HSE06 (partly with r2SCAN force constants) + T-matrix and Boltzmann transport run on 4H-carborundum (#186), Li-for-Si substitution (LiSi), 4H, Si(k) site, q = -3, free-carrier scattering neglected, directionally averaged (remark: the same calculation in r2SCAN missed its lab check on dopants that give free carriers; the defect's scattering is probably a little low) finished: lattice thermal conductivity (LTC) with 1 × 10^17 defects/cm^3 at room temperature = 471 W/mK, κ_lat(300 K) at a defect concentration of 1×10¹⁸ cm⁻³ = 467 W/mK, κ_lat(300 K) at a defect concentration of 1×10¹⁹ cm⁻³ = 436 W/mK, lattice thermal conductivity at room temperature for a defect concentration of 1 × 10²⁰ cm⁻³ = 296 W/mK, lattice part of the thermal conductivity at room temperature with 1 × 10²¹ defects per cm³ = 123 W/mK
PBEsol (partly with r2SCAN force constants) + T-matrix and Boltzmann transport run on zinc-blende AlAs (F-43m), Ga on Al's site, neutral (remark: the same calculation in r2SCAN missed its lab check) finished: lattice thermal conductivity (LTC) with 1 × 10^17 defects/cm^3 at room temperature = 70.5 W/mK, κ_lat(300 K) at a defect concentration of 1×10¹⁸ cm⁻³ = 70.1 W/mK, κ_lat(300 K) at a defect concentration of 1×10¹⁹ cm⁻³ = 66.8 W/mK, lattice thermal conductivity at room temperature for a defect concentration of 1 × 10²⁰ cm⁻³ = 49.2 W/mK, lattice part of the thermal conductivity at room temperature with 1 × 10²¹ defects per cm³ = 22.5 W/mK
PBEsol (partly with r2SCAN force constants) + T-matrix and Boltzmann transport run on m-hafnium(IV) oxide, As-for-Hf substitution (AsHf), q = -1, without phonon-carrier scattering, orientational average (remark: the same calculation in r2SCAN missed its lab check on dopants that give free carriers; the defect's scattering is probably a little low; the host's anharmonic force constants fit less well than usual) finished: lattice thermal conductivity (LTC) with 1 × 10^17 defects/cm^3 at room temperature = 13.1 W/mK, κ_lat(300 K) at a defect concentration of 1×10¹⁸ cm⁻³ = 13.1 W/mK, κ_lat(300 K) at a defect concentration of 1×10¹⁹ cm⁻³ = 13.0 W/mK, lattice thermal conductivity at room temperature for a defect concentration of 1 × 10²⁰ cm⁻³ = 11.9 W/mK, lattice part of the thermal conductivity at room temperature with 1 × 10²¹ defects per cm³ = 7.82 W/mK
HSE06 (partly with r2SCAN force constants) + T-matrix and Boltzmann transport run on zinc-blende indium monophosphide (#216), Pt-for-In substitution (PtIn), charge -1, defect conc. 1E20 cm-3, w/o free-carrier scattering (remark: the same calculation in r2SCAN missed its lab check on dopants that give free carriers; rough, as its electronic state depends on the k-points; the force constants are rough) finished: LTC at room temperature with the defect modelled solely by its mass difference ΔM = 34.4 W/mK